r²SCAN predicts that N on O's site next to Si on Y's site in cubic Y2O3 (Ia-3) (charge +4, C1 symmetry, local vibrational mode: the 4th highest of 6) (remark: its lab check passed, but had no case like this) has an isotope shift of the harmonic wavenumber (³⁰Si in place of ²⁸Si at the defect's Si) of -4.1 cm-1, an isotope shift of the harmonic wavenumber (¹⁵N in place of ¹⁴N at the defect's N) of -1.9 cm-1 and an isotope shift of the harmonic wavenumber (¹⁸O in place of ¹⁶O at an O 1.65 Å from the defect's Si) of -23.9 cm-1.
r²SCAN predicts that a pair made of O substituting for As and Si substituting for As in zinc-blende GaAs (F4̄3m) (charge 0, Cs symmetry, local vibrational mode: the 5th highest of 6, mainly a stretch of Ga-Si) has an isotope shift of the harmonic wavenumber (³⁰Si in place of ²⁸Si at the defect's Si) of -8.5 cm-1.
r²SCAN gives a N interstitial in 3C-SiC (3C polytype, charge 0, C2v symmetry, local vibrational mode: the 3rd highest of 4) an isotope shift of the harmonic wavenumber (¹⁵N in place of ¹⁴N at the defect's N) of -25.3 cm-1.
r²SCAN predicts that Ga on Ti's site next to interstitial H in rutile TiO2 (P42/mnm) (charge 0, C1 symmetry, local vibrational mode: the highest of 2, mainly a stretch of O-H) (remark: the perfect host has unstable modes in r2SCAN) has an isotope shift of the harmonic wavenumber (D in place of the defect's H) of -964.2 cm-1, a harmonic H/D wavenumber ratio (D in place of the defect's H) of 1.375 and an isotope shift of the harmonic wavenumber (¹⁸O in place of ¹⁶O at an O 0.98 Å from the defect's H) of -11.2 cm-1.
r²SCAN predicts that a pair made of Ca substituting for Zr and N substituting for O in monoclinic ZrO₂ (charge +3, at a 3-fold site of O, C1 symmetry, local vibrational mode: the 3rd highest of 3) (remark: its lab check passed, but had no case like this; the structure may be metastable in r2SCAN) has an isotope shift of the harmonic wavenumber (¹⁵N in place of ¹⁴N at the defect's N) of -4.3 cm-1.
r²SCAN gives a pair made of Al substituting for Zn and a H interstitial in zinc-blende ZnS (charge 0, C3v symmetry, local vibrational mode: the highest of 5, mainly a stretch of Al-H) an isotope shift of the harmonic wavenumber (D in place of the defect's H) of -472.1 cm-1 and a harmonic H/D wavenumber ratio (D in place of the defect's H) of 1.396.
r²SCAN predicts that C substituting for As in zinc-blende BAs (charge -1, Td symmetry, local vibrational mode: the 4th highest of 4, 3-fold degenerate, in a phonon gap) (remark: its lab check passed, but had no case like this) has an isotope shift of the harmonic wavenumber (¹³C in place of ¹²C at the defect's C) of -5.6 cm-1.
r²SCAN gives a pair made of a Ga monovacancy and a H interstitial in CuAu-I ordered InGaAs₂ (P4̄m2) (In and Ga in alternate (001) planes (the real alloy is mostly random), charge -2, Cs symmetry, local vibrational mode: the highest of 3, mainly a stretch of As-H) an isotope shift of the harmonic wavenumber (D in place of the defect's H) of -626.4 cm-1 and a harmonic H/D wavenumber ratio (D in place of the defect's H) of 1.405.
r²SCAN predicts that a pair made of B substituting for Ga and Sc substituting for Ga in wurtzite GaN (P6₃mc) (charge 0, Cs symmetry, local vibrational mode: the 2nd highest of 6) (remark: may lie within the host's longitudinal optical band) has an isotope shift of the harmonic wavenumber (¹⁰B in place of ¹¹B at the defect's B) of 17.1 cm-1 and an isotope shift of the harmonic wavenumber (¹⁵N in place of ¹⁴N at an N 1.61 Å from the defect's B) of -3.5 cm-1.
r²SCAN predicts that a pair made of Al substituting for Hf and a H interstitial in Hf1 O2 (Pca2₁) (charge 0, C1 symmetry, local vibrational mode: the highest of 2, mainly a stretch of O-H) (remark: rough, as the stretch pulls hard on its neighbours) has an isotope shift of the harmonic wavenumber (D in place of the defect's H) of -942.7 cm-1, a harmonic H/D wavenumber ratio (D in place of the defect's H) of 1.375 and an isotope shift of the harmonic wavenumber (¹⁸O in place of ¹⁶O at an O 0.98 Å from the defect's H) of -10.7 cm-1.